ZrAl3 (I4/mmm), (101) surface, outer planes as cut: Al/Zr/Al/Al at depths of 0.0/0.5/1.0/1.5 Å, axes: 4.0 × 4.0 × 17.3 Å | rev-vdW-DF2 (remark: not checked against measurements) | surface energy (at mid-range chemical potentials): 1.82 J m-2 | surface energy (Al-poor limit): 1.86 J m-2 | surface energy (Al-rich limit): 1.78 J m-2
Si–H bond scission in Si(OH)3-H by F⁻(aq), 3 further explicit waters, etchant at 1 mol/L, associative path | ωB97M-V/SMD//B3LYP-D4 (remark: this method missed its lab check) | ΔG_RC relative to isolated reactants (T = 25 °C): 11.4 kJ mol⁻¹ | ΔG_TS1 relative to the sum of the isolated reactants (Si–F bond making, T = 25 °C): 35.0 kJ mol⁻¹ | free-energy difference at 25 °C (first intermediate, an adduct, minus separated reactants): 28.5 kJ mol⁻¹ | Gibbs free energy of TS2 (Si–H bond cleavage) relative to the separated reactants at 25 °C: 73.9 kJ mol⁻¹ | ΔG of the second intermediate vs. separated reactants (bond broken, new group bound to the center, 25 °C): 50.1 kJ mol⁻¹ | relative Gibbs energy of the post-reaction complex (25 °C, separated reactants as zero): -59.4 kJ mol⁻¹
a-In-Zn-O (cation ratio In:Zn = 5:1), O atom (bonded to 4 In at 2.08 to 2.27 Å), defect-free, quenched sample 1 | r2SCAN (remark: such values missed their lab check; a learned potential made the glass) | C_Q(¹⁷O): 2.73 MHz | quadrupolar asymmetry parameter η_Q: 0.58
hydroxylated α-cristobalite SiO2(101) (single silanols, 4.9 OH/nm²), band of the symmetric Si-O stretch of O bonded to two Si (mixed with the skeletal bend at Si bonded to C and three O; motion of the slab's own bonds; one mode per cell) at the reacting site after the step O-H* + Si(nPr)(OMe)3 → O-Si(nPr)(OMe)2* + MeOH, 1.6 nm² cell | r2SCAN+rVV10 (remark: not checked against measurements; the product may have lower forms; less sure, as it couples to atoms that were held) | absolute IR intensity A per cell (E-field perpendicular to the surface): 2.4 km/mol
amorphous mixed oxide of indium, gallium and zinc in the atomic proportions 2:1:3, Zn atom (bonded to 4 O; 3.86 Å from the defect) at an O vacancy holding two H (charge 0; as two H on metals; the missing O was bonded to 1 In, 1 Ga and 2 Zn; nearest metals Ga at 1.9 Å, Zn at 2.1 Å, Zn at 2.1 Å, In at 2.4 Å and Zn at 3.3 Å) | HSE06 on r2SCAN geometries (remark: such values missed their lab check; a learned potential made the glass) | ⁶⁷Zn quadrupolar coupling constant C_Q: 25.8 MHz
amorphous mixed oxide of indium, gallium and zinc in the atomic proportions 4:2:3, O atom (neighbours Ga at 1.79 Å (which has 4 O), Zn at 2.03 Å (4 O), In at 2.06 Å (5 O); 2.32 Å from the defect) at an O vacancy (charge +2; the missing O was bonded to 2 In, 1 Ga and 1 Zn; nearest metals Ga at 2.1 Å, In at 2.4 Å, In at 2.5 Å, Zn at 2.7 Å and In at 3.0 Å) | r2SCAN (remark: such values missed their lab check; a learned potential made the glass) | C_Q(¹⁷O): 5.85 MHz | quadrupolar asymmetry parameter η_Q: 0.69
γ-MgAgSb, r2SCAN structure | PBEsol + Boltzmann transport with a constant mean free path (remark: not checked against measurements; without dispersion, so weakly bound layers or chains may lie too far apart) | transverse orbital magnetoresistance ratio averaged over three axes for field times mean free path of 100 T nm: 1.9 % | transverse orbital magnetoresistance ratio averaged over three axes for field times mean free path of 1000 T nm: 68 % | longitudinal Lorentz-force magnetoresistance Δρ/ρ_0 (three-axis mean, B × mean free path = 100 T nm): 1.5 % | longitudinal Lorentz-force magnetoresistance Δρ/ρ_0 (three-axis mean, B × mean free path = 1000 T nm): 21 %
abstraction reaction SiH3N(CH3)2 + CH3 → SiH3N(CH2)(CH3) + CH4 in the gas phase | transition-state theory with Eckart tunneling on PW6B95-D3(BJ)//ωB97X-D3(BJ) | log₁₀ of the rate coefficient in cm³ molecule⁻¹ s⁻¹ at 100 °C in the high-pressure limit: -16.0 | log₁₀ of the rate coefficient in cm³ molecule⁻¹ s⁻¹ at 200 °C in the high-pressure limit: -15.4 | log₁₀ of the rate coefficient in cm³ molecule⁻¹ s⁻¹ at 300 °C in the high-pressure limit: -15.0 | log₁₀ of the rate coefficient in cm³ molecule⁻¹ s⁻¹ at 400 °C in the high-pressure limit: -14.6
self-diffusion along a symmetrical (10-11)[1-210] tilt grain boundary in hexagonal close-packed ruthenium | r2SCAN (remark: this method missed its lab check; may depend on the cell's width) | migration energy of the Ru self-interstitial atom (SIA) in the [10-1-2] direction: 1.02 eV
clean TiN(100) surface, C atom (in C3H5O2; bonded to 2 O and C) of reacted EtCOOH (split into C3H5O2 (on Ti) and H (on Ti)), coverage 0.86 per nm² | RPBE ΔSCF on r2SCAN+rVV10 geometries (remark: not checked against measurements; other products may be lower) | C 1s BE shift referenced to C with 2 O and one C as bonded neighbours in propanoic acid vapour, after addition of the adsorbate-free substrate's work function: -4.70 eV
amorphous Si3N4 with surface densities of 4.3 NH2 and 4.3 NH per nm², reaction N-[C4H8O]* + Hf(NEtMe)4 → N-Hf(NEtMe)3* + [C4H8O]NEtMe* (Hf(NEtMe)4 = tetrakis(ethylmethylamido)hafnium) at a full inhibitor layer of butanal (bound by butanal → C4H8O*; 0.9 per nm²), 1.16 nm² cell | HSE06-D3(BJ)//r2SCAN+rVV10 (remark: not checked against measurements; an unconfirmed saddle; its edge-sharing tetrahedra may be unusually reactive; one patch of a glass that a learned potential made; the slab has a lower form) | apparent barrier (transition state vs. separated reactants): 1.51 eV
otherwise hydrogen-covered silicon (110) face, gain peak (mostly the Si-H stretch of SiH bonded to three Si) in the infrared difference spectrum (after less before, reacting groups only, field normal to the surface, 20 cm-1 line width) of the step Cl* + H* → HCl(g) (at two bonded surface atoms (Si-Cl and Ge-H)), 1.3 nm² cell | r2SCAN+rVV10 (remark: the product may have lower forms) | harmonic wavenumber: 2140 cm⁻¹
gas-phase reaction GeMe3Cl → GeMe2Cl + Me | a collision-limit estimate on ωB97M-V//PBE0-D3(BJ) (remark: not checked against measurements) | maximum possible log10 k∞ at 200 °C, k∞ in s⁻¹: -18.0 | maximum possible log10 k∞ at 300 °C, k∞ in s⁻¹: -11.6 | maximum possible log10 k∞ at 400 °C, k∞ in s⁻¹: -7.1
a C dangling bond (backed by three Si, a C adatom over a second-layer C) with added H near the interface of SiO2 on the polar faces of 4H-SiC (model 2), 0.4 Å into the amorphous SiO2 from interface 1, the Si face, (0001), of 4H-SiC against SiO2 | HSE06 (remark: one site in one model; a lower structure may be missing; this method missed its lab check) | energy of the passivation reaction with atoms taken from or returned to H2 molecules, for a Fermi level in the middle of the 4H-SiC band gap (negative when exothermic): -1.45 eV
TS of the addition reaction WO2Cl2(g) + BH3(g) → WH(O)(BH2O)Cl2(g), singlet path, step 2 of 2 | ωB97X-D3(BJ) | boron–hydrogen distance for the bond that the reaction cleaves: 2.26 Å | boron-hydrogen bond order from Mayer analysis for the bond that the reaction breaks: 0.05 | separation of the tungsten and hydrogen atoms between which the reaction forms a bond: 1.72 Å | Mayer bond order of the W–H bond formed in the reaction: 0.88 | separation of the boron and oxygen atoms between which the reaction forms a bond: 1.39 Å | Mayer bond order of the B–O bond formed in the reaction: 1.05
an antiparallel bilayer of PtSe2 on HfSe2 in AbC BaC stacking, sites lettered from the bottom, anions in capitals, strained to a common lattice | rev-vdW-DF2 (remark: not checked against measurements) | E_VBM − E_vac (top side): -5.804 eV | conduction band edge E_c relative to the vacuum level on the upper side: -5.392 eV